DFT results

ωB97M-V/SMD//B3LYP-D4 with no outer waters predicts that the aqueous species MoOF5(OH)³⁻ (pentagonal bipyramidal, doublet) has a minimum Mo–F Wiberg bond order of 0.30, a Mo–F Wiberg bond index (highest value) of 0.52, a WBI for the terminal Mo–oxo bond of 1.48 and a molybdenum–hydroxo Wiberg bond order (WBO) of 0.68.

ωB97M-V/SMD//B3LYP-D4 with no outer waters predicts that aqueous [MoF4(H2O)2] (octahedral, triplet) (remark: a structure keeps a stray imaginary mode) has a minimum Mo–F Wiberg bond order of 0.63, a Mo–F Wiberg bond index (highest value) of 0.64 and a Wiberg bond index (WBI) of the Mo–water bond of 0.35.

ωB97M-V/SMD//B3LYP-D4 with no outer waters predicts that [MoF4(OH)2]2- (solvent: water) (octahedral coordination, spin triplet) has a minimum Mo–F Wiberg bond order of 0.45, a Mo–F Wiberg bond index (highest value) of 0.47 and a molybdenum–hydroxo Wiberg bond order (WBO) of 0.74.

ωB97M-V/SMD//B3LYP-D4 with no outer waters predicts that [MoOF4(H2O)]− in water (distorted octahedral, S = 1/2) has a minimum Mo–F Wiberg bond order of 0.54, a Mo–F Wiberg bond index (highest value) of 0.55, a WBI for the terminal Mo–oxo bond of 1.93 and a Wiberg bond index (WBI) of the Mo–water bond of 0.15.

ωB97M-V/SMD//B3LYP-D4 with no outer waters predicts that [MoOF3(OH)2]2- (solvent: water) (octahedrally coordinated, doublet spin state) has a minimum Mo–F Wiberg bond order of 0.37, a Mo–F Wiberg bond index (highest value) of 0.45, a WBI for the terminal Mo–oxo bond of 1.75, a smallest WBI between Mo and coordinated OH⁻ of 0.64 and a largest Wiberg index between molybdenum and any coordinated OH⁻ of 0.65.